Simulation summary

crystal  space group  system  method  remark  result
adsorbate-free Nb(110) surface  -  ordered monolayer of the amine C8H19N (R-NH2 → RNH2*, R = octyl), 4.34 molecules per nm², 1 per cell  rev-vdW-DF2  this kind of calculation missed its lab check  SAM thickness (uncoated surface's top atom to molecules' top atom, H atoms excluded) 11.1 Å
amorphous In-Ga-Zn oxide (In:Ga:Zn = 1:4:1)  -  O atom (bonded to 1 In, 1 Ga and 1 Zn; 3.33 Å from the defect) at an O vacancy holding one H (charge -1; as H on metal; the missing O was bonded to 1 In, 1 Ga and 1 Zn; nearest metals Zn at 2.2 Å, Ga at 2.2 Å, In at 2.5 Å, Ga at 2.8 Å and Zn at 3.1 Å)  r2SCAN  not checked against measurements; a learned potential made the glass; it may ionize in a larger cell; metals trap two of the electrons, and in HSE06 such forms are almost never as stable as charge +1; without the cell's charged background, about 0.2 eV higher per unit of positive charge; with the core hole its sign may differ  initial-state chemical shift of the O 1s binding energy from its mean in the defect-free film -0.52 eV; initial-state contribution to the O 1s binding energy shift, referenced to the same atom with no defect present -0.25 eV
bare Cu(111) slab  -  intact adsorbed SiMe3(OH), coverage 1.14 per nm²  r²SCAN on r²SCAN+rVV10 geometries  -  work function (WF) of the surface with the adsorbed species 3.78 eV
the product complex of the gas-phase reaction MoH2Cp2 + Si(OH)3(Si(OH)3) → MoH(Si(OH)3)Cp2 + SiH(OH)3  -  singlet; second reactant: a molecular model of an oxygen vacancy, which is an Si-Si bond; surface modeled: silica  PW6B95-D3(BJ)//ωB97X-D3(BJ)  not checked against measurements  enthalpy relative to the separated reactants at 298 K -115.7 kJ mol⁻¹
Cu$_{2}$Al$_{3}$  P$\bar{3}$m1  unsupported 2.99-nm-thick nanosheet with (0001) faces, made, 30 atomic layers, both faces Al-terminated and cut 0.95 Å above the next Cu layer  r2SCAN  magnetic here, unlike the bulk, perhaps spuriously  relaxed interlayer distance between layers 1 and 2 from the top 0.890 Å; relaxed interlayer distance between layers 2 and 3 from the top 0.703 Å; relaxed interlayer distance between layers 3 and 4 from the top 0.976 Å
AlCl on RuAl(110) with mixed Al/Ru termination  -  1.01 nm² cell  r²SCAN+rVV10//rev-vdW-DF2  not checked against measurements; lies above a mixture of thinner and denser layers in rev-vdW-DF2; the slab's lower magnetic state isn't used  mean adsorption energy (per adsorbate, negative for favorable adsorption) at a surface density of 2.0 nm⁻² -3.76 eV; mean adsorption energy (per adsorbate, negative for favorable adsorption) at a surface density of 3.9 nm⁻² -3.88 eV; mean adsorption energy (per adsorbate, negative for favorable adsorption) at a surface density of 5.9 nm⁻² -3.94 eV
non-crystalline Ga-Zn oxide of metal composition Ga:Zn = 5:1  -  Ga atom (bonded to 5 O; to 4 O without the defect; 3.43 Å from the defect) at interstitial H (charge -1; as a hydroxyl; nearest metals Ga at 2.4 Å, Ga at 2.5 Å, Ga at 2.8 Å, Ga at 3.0 Å and Ga at 3.2 Å)  HSE06 on r²SCAN geometries  such values missed their lab check; a learned potential made the glass; metals trap two of the electrons; includes a lasting rearrangement of the glass  NQCC C_Q for Ga-71 26.4 MHz
gaseous Cr(CO)4(OH2)⁺  -  quartet, cation of: aquatetracarbonylchromium  PBE0-D3(BJ)//ωB97X-D3(BJ)  a ground state's spin is unsure  ΔE$_{el}$(quartet → doublet) 0.16 eV; electronic energy difference (sextet minus quartet) 0.64 eV
thermal ALD of W on W(110) from WBr5, then CH3CH2OH  -  doses: 10 Pa for 2 s then 100 Pa for 10 s, with 5 s purges  a mean-field microkinetic model on optB88-vdW//rev-vdW-DF2 (worse than guessing on published processes)  this model missed its lab check; no growth of W; that may be false, as this functional puts deposition too far uphill  net W atom uptake per ALD cycle at 100 °C 0.00 atoms/nm²; net W atom uptake per ALD cycle at 300 °C 0.00 atoms/nm²
elementary step PtO(acac)* → PtO* + acac* over the Pt(111) slab  -  acac: acetylacetonate  optB88-vdW//rev-vdW-DF2  this method puts whole depositions too far uphill  reaction energy at infinite separation of the adsorbed species 0.57 eV
AlN  -  Ge–Y complex (Ge$_{Al}$–Y$_{Al}$), charge 0, spin 1/2, about C1 symmetry, nucleus: N with 3 Al at 1.87 to 1.92 Å and 1 Ge at 1.95 Å, 1.95 Å from the atom with the most spin  r²SCAN on HSE06 geometries  this charge is never the stable one; in a test radical the isotropic part was over 25% off the all-electron value  isotropic part of the nitrogen-14 hyperfine tensor 67.4 MHz; axial part b of the ¹⁴N hyperfine interaction (A∥ = a$_{iso}$ + 2b) 5.84 MHz
bare GaSb(110)  -  reaction Ga(C2H5)3(g) → Ga(C2H5)2* + C2H5* (dissociative adsorption; Ga(C2H5)2 goes to the Sb atom and C2H5 to the Ga atom) at two bonded surface atoms (bare Ga and bare Sb), 1.58 nm² cell  r²SCAN+rVV10  -  Bader atomic charge Q(Sb) of the reacting atom in the transition-state structure -0.50 e; Bader atomic charge Q(C) of the reacting atom in the transition-state structure -0.45 e